[r2SCAN+rVV10] AuGeP in P21/c: formation energy = -0.2 eV per atom
[DFT-HSE06] Cs4MnFe3O8 in P-4: net magnetic moment = 0.1 μB per atom
[r2SCAN+rVV10] zirconium trisulfide in P21/m: bulk modulus = 43 GPa
[DFT-r2SCAN] Sr3Y2Si3 in Pc: formation energy = -0.6 eV per atom
[r2SCAN+rVV10] YRuGaSb3 in R3m: volume = 24 Å³ per atom
[r2SCAN+rVV10] Y2Zn2TaN5 in P21/m: density = 6.91 g/cm³, energy above competing phases = 9 meV/atom, cohesive energy = 5.68 eV/atom
[r2SCAN+rVV10] Mg3Sc2Te6 in Cm: net magnetic moment = 0.0 μB per atom
[DFT-HSE06] BaReO3 in C2/m: net magnetic moment = 0.0 μB per atom
[r2SCAN+rVV10] NiSb2Te5 in P1: volume = 30 Å³ per atom
[r2SCAN+rVV10] Bi2PdHfO6 in Pmna: volume = 13 Å³ per atom
[DFT-r2SCAN] CrCoIrPdPtZn3 in P4mm: formation energy = -0.4 eV per atom
[r2SCAN+rVV10] BaCdInBi2 in I-4m2: net magnetic moment = 0.0 μB per atom
[r2SCAN+rVV10] Fe2SBr2 in Cmcm: net magnetic moment = 0.0 μB per atom
[DFT-r2SCAN] Ti2Mn2CoSn in P-3m1: largest atomic moment = 3.05 μB, magnetisation = 0.67 T, size of the spin polarisation at Fermi level = 36 %, lead of parallel spins over the best other order = 83 meV per magnetic atom
[DFT-r2SCAN] ZrAuGa in F-43m: volume = 20 Å³ per atom
[r2SCAN+U] double perovskite Gd2FeCrO6: density = 7.57 g/cm³, energy above competing phases = 7 meV/atom
[DFT-r2SCAN] InGeSbO6 in P312: shear modulus = 89 GPa, Young's modulus = 230 GPa
[DFT-r2SCAN] TaPd2Ge3 in Pnma: formation energy = -0.3 eV per atom
[DFT-r2SCAN] MgPtF5 in P1: shear modulus = 12 GPa, Young's modulus = 29 GPa
[DFT-HSE06] Au3B7O13Cl in F-43c: calculated band gap = 2.1 eV
[DFT-HSE06] RaAt2 in Fm-3m: calculated band gap = 3.4 eV
[r2SCAN+U] perovskite CdVO3 in Pnma: shear modulus = 93 GPa, Young's modulus = 242 GPa
[PBEsol+DMFT at 600 K with U = 8.4 eV and a fixed double counting] LiNi8Si2 in Immm, u: 8.4, double counting: fixed, bands: pbesol, kelvin: 600: magnetic ions' share of the states at the poorer edge of the gap by DMFT, taken as 0 if there is no gap or a wide band sets it = 0.00 %
[r2SCAN+rVV10] SbAsTe2Se in C2/m: net magnetic moment = 0.0 μB per atom
[r2SCAN+rVV10] Mg2(SO4)S in P2/c: net magnetic moment = 0.0 μB per atom
[DFT-r2SCAN] Zr2Nb4Mn7 in R-3m: volume = 16 Å³ per atom
[r2SCAN+rVV10] MgZrSe3 in Fddd: formation energy = -1.5 eV per atom
[DFT-r2SCAN] ScTi3N5 in Pbam: density = 4.66 g/cm³, cohesive energy = 6.42 eV/atom
[DFT-r2SCAN] (100) Ba2Nb5O9 surface in P4/mmm: surface energy = 1.3 J/m²
[DFT-r2SCAN] K3BI6 in C2/m: calculated band gap = 2.3 eV
[r2SCAN+rVV10] (01-12) Ca3Pm3TlGeN2 surface in R-3m: surface energy = 1.1 J/m²
[DFT-r2SCAN] Sc2ZrTaN5 in Cm: volume = 13 Å³ per atom